First-principles data

[r2SCAN] HfTiZn (I4mm): atomic volume = 17.8 Å³/atom
[r2SCAN] LaGaPoO6 (P-31c): atomic volume = 14.1 Å³/atom
[r2SCAN] Gd2Co7B3 (P6/mmm): atomic volume = 11.6 Å³/atom
[r2SCAN] Hf2PdCu3 (P4mm): atomic volume = 15.4 Å³/atom